{"formula": "α-cristobalite SiO2(101) with a single-silanol density of 4.9 nm⁻²", "case": "band of the torsion of OH bonded to Si (one mode per cell) at the reacting site after the step Hf-O-H* + AlMe3 → Hf-O-AlMe2* + CH4 (earlier: HfCl4 binds at O-H and loses Cl as HCl, then H2O replaces the grafted group's Cl with OH, releasing HCl (three times)), 1.6 nm² per periodic cell", "xc": "r2SCAN+rVV10", "remark": "the product may have lower forms", "contrib. of named motion to band [%]": 58}